DFT results

Cu4Zn2SiGeS8 [Pm], with the lattice vectors of Cu4Cd2SiGeS8 by SevenNet-l3i5 (machine-learned potential) → lowest optical phonon at the zone centre (negative if imaginary) 59.62 cm⁻¹
Fr2Cs3RbH6 [Cm] by DFT (r2SCAN) → mean distance from the Cs site to its 6 nearest neighbours 3.183 Å
Cs2LiTlCl6 [Fm-3m], under biaxial strain of +1% in the (001) plane by DFT (PBEsol) → energy relative to the unstrained cell 0.622 meV/atom, mean in-plane stress, positive in tension 0.349 GPa
Mo2Ru [I4/mmm] by hybrid DFT (HSE06) → computed band gap 0.0 eV
CuC4N2H4Cl2 [C2/m], pressure: 3 GPa by r²SCAN+D3(BJ) → longest distance from N to its first shell of neighbours 1.333 Å, change in volume -9.083 %
Ba3MoO6 [C2/m] by DFT (r2SCAN) → computed band gap 2.3 eV
V4TiC4 [I4/m] by DFT (PBEsol) → density of states within about 0.2 eV of the Fermi level 0.571 states/eV per atom, shear modulus (Hill average) 166.2 GPa, Young's modulus (Hill average) 407.1 GPa, elastic constant C11 473.0 GPa, elastic constant C12 106.8 GPa, elastic constant C13 124.2 GPa
GaB2P3 [P3m1], pressure: 8 GPa by DFT (PBEsol) → volume 13 Å³/atom
TiTeS [Cm] by r²SCAN+D3(BJ) → formation energy -1.1 eV/atom
LiAg2BiCl6 [R3] by r²SCAN+D4 (remark: doubtful) → hole mass (harmonic mean over directions) 2.303 m_e
Al2In2PAs3 [C2/m] by DFT (PBEsol) → shortest distance from As to its first shell of neighbours 2.636 Å, longest distance from As to its first shell of neighbours 2.852 Å
hcp tin [P63/mmc] by DFT (PBEsol) → density of states within about 0.2 eV of the Fermi level 0.498 states/eV per atom, Drude plasma energy (mean over directions) 10.36 eV, Drude plasma energy (in the basal plane) 10.26 eV, Drude plasma energy (along c) 10.55 eV, resistivity times mean free path, ρλ (mean over directions) 6.713 10⁻¹⁶ Ω m², resistivity times mean free path, ρλ (in the basal plane) 6.879 10⁻¹⁶ Ω m²
BaLaTi2O5 [P4/mmm] by DFT (PBEsol) → density of states within about 0.2 eV of the Fermi level 0.367 states/eV per atom, shear modulus (Hill average) 89.23 GPa, Young's modulus (Hill average) 226.3 GPa, elastic constant C11 338.4 GPa, elastic constant C12 129.6 GPa, elastic constant C13 92.62 GPa
LiSc2BiO6 [R3] by DFT-LDA (remark: doubtful) → hole mass (harmonic mean over directions) 2.602 m_e
HgCdSe2 [R3m] by DFT (PBEsol) (remark: without LO-TO splitting) → highest zone-center phonon frequency 186 cm-1
LiAgGa2S4 [I-42m] by DD-PBE0+SOC → computed band gap 2.8 eV